Crystal & Space group & Case & Theory & Ionization potential (IP) [eV] \\
\hline
Sc3Ga2N5 & C2/m & (100) surface, 3.5 Å film & DFT (LDA) & 5.18 \\
In2Ga2AlP5 & R3m & (11-20) surface, 8.0 Å film & DFT-r2SCAN & 5.64 \\
In2Ga3Sb5 & Imm2 & (100) surface, 6.7 Å film & DFT-PBEsol & 4.67 \\
AuGaTe2 (11-20) surface & R3m & 8.9 Å film & DFT-PBEsol & 4.90 \\